First-principles data

* Si(100)(2×1) with two F atoms per dimer (one on each Si), etch step (*Si)2SiF2 + Cl2(g) → (*Si)SiClF2 + *SiCl (Cl2 breaking the Si-Si back bond; once the site has reacted with 1 F2), computational cell spanning 1.18 nm² in the surface plane: HSE06-D3(BJ)//r2SCAN+rVV10 with a CCSD(T) cluster correction (remark: not checked against measurements) adsorption energy ΔE_ads of the unreacted species (more negative = more strongly bound) -0.21 eV
* (001) SnF₄ surface, ligand transfer F* + AlCl(CH3)2 → CH3* + AlFCl(CH3), which hands CH3 to a top Sn atom (originally bonded to 6 F), simulation cell with a 1.65 nm² cross-section parallel to the surface: HSE06-D3(BJ)//r2SCAN+rVV10 (remark: not checked against measurements) adsorption energy E_ads prior to reaction, with negative values for exothermic adsorption -0.75 eV, ΔE_r from isolated reactants to desorbed products -1.91 eV, energy change from the separated reactants to the products as adsorbed, desorption not included -2.94 eV, desorption energy of the gaseous reaction product 1.03 eV
* bare RuAl(110), etch step CF4(g) → CF3 (on 2 Ru) + F (on 1 Al and 1 Ru) (CF4 breaking its C-F bond), 1.00 nm² cell: RPBE//r2SCAN+rVV10 (remark: not checked against measurements; its electronic state is in doubt; r2SCAN+rVV10's magnetism here may be an artefact) adsorption energy E_ads prior to reaction, with negative values for exothermic adsorption 0.15 eV, reaction energy ΔE_r from the isolated reactants to the product -0.31 eV
* hydroxylated monoclinic HfO2(-111), with 2.3 terminal OH and 2.3 bridging OH per nm², reaction O-Co(C5H5)* + H2O → O-Co(OH)* + CpH (co-reactant's ligand exchange; following O-H* + CoCp2 → O-Co(C5H5)* + CpH; the grafted Co is bonded to two O of the surface), 1.31 nm² cell: r2SCAN+rVV10 (remark: not checked against measurements) E_ads of the unreacted molecule (negative = bound) -1.35 eV, reaction energy after desorption of the gaseous product, relative to the separated reactants 0.58 eV, E_rxn with the gaseous product still adsorbed, relative to the separated reactants -0.93 eV, energy cost of desorbing the gaseous product from the surface 1.51 eV
* Ge(110), with one H on each top Ge atom, etch step (*Ge)(*GeH)2GeH + HBr(g) → (*GeH)2GeHBr + *GeH (HBr breaking the Ge-Ge back bond), 1.36 nm² cell: rev-vdW-DF2//r2SCAN+rVV10 (remark: not checked against measurements) adsorption energy ΔE_ads of the unreacted species (more negative = more strongly bound) -0.18 eV, energy of the product state with respect to the non-interacting reactants -0.26 eV
* β-Si₃N₄(0001) with surface Si-H and NH densities of 6.0 and 6.0 nm⁻², etch step (*N)2(*NH)SiH + HCl(g) → (*N)2SiHCl···*NH2 (HCl adding across the Si-N back bond (to *NH)), computational cell spanning 1.50 nm² in the surface plane: HSE06-D3(BJ)//r2SCAN+rVV10 (remark: not checked against measurements) adsorption energy ΔE_ads of the unreacted species (more negative = more strongly bound) -0.33 eV
* alpha-cristobalite SiO₂ (101) surface, single silanol coverage 4.9 /nm², reaction O-Co(C5H5)* + NH3 → O-Co(NH2)* + CpH (co-reactant's ligand exchange; following O-H* + CoCp2 → O-Co(C5H5)* + CpH; the grafted Co is bonded to one O and one OH of the surface), cell cross-section 1.63 nm² parallel to the surface: rev-vdW-DF2//r2SCAN+rVV10 (remark: not checked against measurements; its electronic state is in doubt; the reference surface isn't in its lowest form) E_ads of the unreacted molecule (negative = bound) -1.43 eV, reaction energy after desorption of the gaseous product, relative to the separated reactants 1.46 eV, best-site reaction energy including product desorption, from separated reactants to separated products (best of the sites found) 1.13 eV, E_rxn with the gaseous product still adsorbed, relative to the separated reactants -0.08 eV
* β-ZrF₄(-111) surface, ligand transfer F* + CCl4 → Cl* + CFCl3, which hands Cl to a top Zr atom (originally bonded to 6 F), simulation cell with a 1.80 nm² cross-section parallel to the surface: rev-vdW-DF2//r2SCAN+rVV10 (remark: not checked against measurements) adsorption energy E_ads prior to reaction, with negative values for exothermic adsorption -0.42 eV, ΔE_r from isolated reactants to desorbed products 0.12 eV, energy change from the separated reactants to the products as adsorbed, desorption not included -0.25 eV, desorption energy of the gaseous reaction product 0.37 eV
* bare AlN (10-10) surface, reaction B(C2H5)3(g) → B(C2H5)2* + C2H5* (dissociative adsorption; B(C2H5)2 goes to the N atom and C2H5 to the Al atom) at two top atoms that face each other across a trough (bare Al and bare N), calculated in a cell of 1.23 square nanometers: rev-vdW-DF2//r2SCAN+rVV10 (remark: not checked against measurements) binding energy of the reactant to the surface (negative if bound) -1.80 eV, ΔE from reactants at infinite separation to product -1.73 eV
* amorphous HfOF₂, ligand transfer F* + BCl3 → Cl* + BFCl2, which hands Cl to a top Hf atom (originally bonded to 6 F), simulation cell with a 1.39 nm² cross-section parallel to the surface: r2SCAN+rVV10 (remark: not checked against measurements; one site of one small amorphous model) adsorption energy E_ads prior to reaction, with negative values for exothermic adsorption -0.69 eV, ΔE_r from isolated reactants to desorbed products -0.34 eV, energy change from the separated reactants to the products as adsorbed, desorption not included -0.70 eV, desorption energy of the gaseous reaction product 0.36 eV
* monolayer MoS2, with one top S in 16 missing, reaction ZnEt2 → ZnEt* + Et* (dissociative adsorption), cell cross-section 1.40 nm² parallel to the surface: HSE06-D3(BJ)//r2SCAN+rVV10 (remark: not checked against measurements) E_ads of the unreacted molecule (negative = bound) -0.83 eV, energy of the product at the best site found, relative to the separated reactants -0.25 eV
* otherwise clean GaAs(110) surface, reaction AsH3(g) + Cl* → AsH2* + HCl(g) (exchange with a surface group; the molecule's H atom bonds to the surface group's Cl atom, and the rest of the molecule stays on the surface) at a surface Ga atom, neighbouring As site occupied by H, cell area 1.35 nm²: r2SCAN+rVV10 (remark: not checked against measurements) E_ads of the unreacted molecule (negative = bound) -0.88 eV, reaction energy after desorption of the gaseous product, relative to the separated reactants 0.87 eV, E_rxn with the gaseous product still adsorbed, relative to the separated reactants 0.49 eV, energy cost of desorbing the gaseous product from the surface 0.38 eV
* hydroxylated rutile SnO₂(110) with 4.7 terminal OH and 4.7 μ-OH per nm², reaction OH* + AcOH → OAc* + H2O (surface group's replacement), cell cross-section 1.29 nm² parallel to the surface: r2SCAN+rVV10 (remark: not checked against measurements; sensitive to the slab's thickness) E_ads of the unreacted molecule (negative = bound) -0.75 eV, reaction energy after desorption of the gaseous product, relative to the separated reactants -0.25 eV, E_rxn with the gaseous product still adsorbed, relative to the separated reactants -0.48 eV, energy cost of desorbing the gaseous product from the surface 0.23 eV
* amorphous GaF₃, ligand transfer F* + SiCl4 → Cl* + SiFCl3, which hands Cl to a top Ga atom (originally bonded to 5 F), simulation cell with a 1.39 nm² cross-section parallel to the surface: ωB97M-V//r2SCAN+rVV10 (remark: not checked against measurements; one site of one small amorphous model) adsorption energy E_ads prior to reaction, with negative values for exothermic adsorption -0.52 eV, ΔE_r from isolated reactants to desorbed products -0.92 eV, energy change from the separated reactants to the products as adsorbed, desorption not included -1.36 eV, desorption energy of the gaseous reaction product 0.43 eV
* (01-12) InF₃ surface, ligand transfer F* + SiBr4 → Br* + SiFBr3, which hands Br to a top In atom (originally bonded to 6 F), simulation cell with a 1.17 nm² cross-section parallel to the surface: RPBE//r2SCAN+rVV10 (remark: not checked against measurements) adsorption energy E_ads prior to reaction, with negative values for exothermic adsorption 0.36 eV, ΔE_r from isolated reactants to desorbed products -0.83 eV, energy change from the separated reactants to the products as adsorbed, desorption not included -0.22 eV, desorption energy of the gaseous reaction product -0.61 eV
* TiN(111), with a full layer of NH in the places of the next N, reaction N-H* + Si2Cl6 → N-Si(SiCl3)Cl2* + HCl (first ligand exchange; SiCl3 = trichlorosilyl), 0.93 nm² cell: r2SCAN+rVV10 (remark: not checked against measurements) E_ads of the unreacted molecule (negative = bound) -0.53 eV, reaction energy after desorption of the gaseous product, relative to the separated reactants 0.58 eV, best-site reaction energy including product desorption, from separated reactants to separated products (best of the sites found) -0.69 eV, E_rxn with the gaseous product still adsorbed, relative to the separated reactants 0.30 eV, energy cost of desorbing the gaseous product from the surface 0.28 eV
* hydroxylated anatase TiO₂(001) surface with a terminal OH density of 4.7 nm⁻², reaction O-H* + Ti(OtBu)4 → O-Ti(OtBu)3* + tBuOH (first ligand exchange), cell cross-section 1.28 nm² parallel to the surface: ωB97M-V//r2SCAN+rVV10 (remark: not checked against measurements; crowded by its periodic images) E_ads of the unreacted molecule (negative = bound) -1.38 eV
* (0001) LaF₃ surface, ligand transfer F* + Al(NMe2)3 → NMe2* + AlF(NMe2)2, which hands NMe2 to a top La atom (originally bonded to 9 F), simulation cell with a 1.33 nm² cross-section parallel to the surface: rev-vdW-DF2//r2SCAN+rVV10 (remark: not checked against measurements) adsorption energy E_ads prior to reaction, with negative values for exothermic adsorption -1.79 eV, ΔE_r from isolated reactants to desorbed products 0.65 eV, energy change from the separated reactants to the products as adsorbed, desorption not included -0.12 eV, desorption energy of the gaseous reaction product 0.77 eV
* wurtzite ZnO(10-10), fluorinated, F coverage 11.9 nm⁻², etch step HF(g) → F (on 3 Zn) + H (on 1 O), with the surface's O-Zn parted (HF splitting its H-F bond, starting over Zn and O), computational cell spanning 1.34 nm² in the surface plane: HSE06-D3(BJ)//r2SCAN+rVV10 (remark: not checked against measurements; the surface is metastable, as it has a lower form) adsorption energy ΔE_ads of the unreacted species (more negative = more strongly bound) -0.43 eV, energy of the product state with respect to the non-interacting reactants -0.84 eV
* otherwise H-covered 3C-SiC(001)-2×1, reaction B(CH3)3(g) → B(CH3)2* + CH3* (dissociative adsorption) at the two atoms of one dimer (bare Si and bare Si), 1.52 nm² cell: r2SCAN+rVV10 (remark: not checked against measurements) E_ads of the unreacted molecule (negative = bound) -0.55 eV, overall reaction energy, from the separated reactants to the product -2.72 eV
* (110) ZnF₂ surface, ligand transfer F* + SiCl3(CH3) → Cl* + SiFCl2(CH3), which hands Cl to a top Zn atom (originally bonded to 5 F), simulation cell with a 1.65 nm² cross-section parallel to the surface: rev-vdW-DF2//r2SCAN+rVV10 (remark: not checked against measurements) adsorption energy E_ads prior to reaction, with negative values for exothermic adsorption -0.80 eV, ΔE_r from isolated reactants to desorbed products -0.76 eV, energy change from the separated reactants to the products as adsorbed, desorption not included -0.98 eV, desorption energy of the gaseous reaction product 0.23 eV
* pristine amorphous Al₂O₃, etch step PF3(g) → F (on 1 Al) + PF2 (on 1 O) (PF3 breaking its P-F bond), computational cell spanning 1.11 nm² in the surface plane: HSE06-D3(BJ)//r2SCAN+rVV10 (remark: not checked against measurements; one patch of a glass that a learned potential made) adsorption energy ΔE_ads of the unreacted species (more negative = more strongly bound) -0.70 eV, energy of the product state with respect to the non-interacting reactants -2.20 eV